* tetragonal NiFe2Mn (I4/mmm, tetragonal): MACE-MPA-0 (machine-learned potential) formation energy per atom 0.02 eV/atom
* orthorhombic Sn2CaSe2S (Amm2, orthorhombic): PET-OMat-S (machine-learned potential) formation energy per atom -0.96 eV/atom
* tetragonal SnZnCuAgTe4 (I-4, tetragonal): LDA (remark: doubtful: it includes the strain energy of another functional's geometry) formation energy per atom -0.13 eV/atom
* Cu5AuIn2 (I4/mmm): OFR2 (remark: doubtful: it includes the strain energy of another functional's geometry) formation energy per atom 0.00 eV/atom
* Ti6SeO5 (P-62m): HSE06 formation energy per atom -2.12 eV/atom
* monoclinic LuH2Se2Cl (P2_1/m, monoclinic): r2SCAN formation energy per atom -1.10 eV/atom
* monoclinic AuAg2K3F6 (C2/m, monoclinic): PBEsol formation energy per atom -1.74 eV/atom
* trigonal Pb2Ag2LaSr (P-3m1, trigonal): optPBE-vdW formation energy per atom -0.46 eV/atom
* tetragonal ZrTa2C2Si (I4mm, tetragonal): r2SCAN+SOC formation energy per atom -0.42 eV/atom
* FeSi2 (P4/mmm): SevenNet-l3i5 (machine-learned potential) formation energy per atom -0.42 eV/atom; vs measured: formation enthalpy -77.8 kJ/mol (tetragonal)
* LaIrGe (P4/nmm): r2SCAN+rVV10 formation energy per atom -0.87 eV/atom
* Sc3Zn2Sn (P4/mmm): HSE06 (remark: doubtful: it includes the strain energy of another functional's geometry) formation energy per atom -0.46 eV/atom
* trigonal Al2In2PAs3 (P3m1, trigonal): HSE06 formation energy per atom -0.47 eV/atom
* tetragonal GaPd8 (I4/mmm, tetragonal): HSE06 formation energy per atom -0.31 eV/atom
* tetragonal AgPtZr (I4mm, tetragonal): r2SCAN formation energy per atom -0.70 eV/atom
* tetragonal Ga3PtSr (I4mm, tetragonal): r2SCAN formation energy per atom -0.74 eV/atom
* orthorhombic CaSi3Ge (Fmm2, orthorhombic): vdW-DF-cx (remark: doubtful: it includes the strain energy of another functional's geometry) formation energy per atom -0.10 eV/atom
* trigonal Ga2Pd2MgCa (P-3m1, trigonal): PET-OMAD-S (machine-learned potential) formation energy per atom -0.68 eV/atom
* GaNbO4 (C2/m): r2SCAN formation energy per atom -2.57 eV/atom
* Ge2As2Te5 (P-3m1): r2SCAN+rVV10 formation energy per atom -0.01 eV/atom
* tetragonal Ta2Si (ditantalum silicide) (I4/mcm, tetragonal): SevenNet-l3i5 (machine-learned potential) formation energy per atom -0.56 eV/atom; vs measured: formation enthalpy -126.4 kJ/mol (tetragonal)
* CaFe2O4-type strontium yttrium oxide: PBEsol formation energy per atom -3.42 eV/atom
* In2BaCl2Br2 (C2/m): SCAN+rVV10 formation energy per atom -1.66 eV/atom
* tetragonal In3AuBa (I4mm, tetragonal): r2SCAN+SOC formation energy per atom -0.62 eV/atom
* tetragonal AgAlTe2 (silver aluminum telluride) (P-4m2, tetragonal): PBEsol formation energy per atom -0.27 eV/atom
* trigonal InAl2PBi2 (P3m1, trigonal): PBEsol formation energy per atom 0.05 eV/atom
* hexagonal Pd5Sr (P6/mmm, hexagonal): r2SCAN-L formation energy per atom -0.37 eV/atom
* tetragonal W3Si2 (P4/mbm, tetragonal): rMS-RPBEl formation energy per atom 0.05 eV/atom
* orthorhombic PtLa (Cmcm, orthorhombic): HSE06 (remark: doubtful: it includes the strain energy of another functional's geometry) formation energy per atom -1.28 eV/atom; vs measured: formation enthalpy -199 kJ/mol, or -1.03 eV/atom (298 K, high temperature calorimetry)
* Cu6InSn (P-6m2): MACE-MPA-0 (machine-learned potential) formation energy per atom 0.01 eV/atom
* IrCu4Al5 (P4/m): HSE06 formation energy per atom -0.40 eV/atom
* monoclinic Ba4PC (P2/m, monoclinic): r2SCAN formation energy per atom -0.28 eV/atom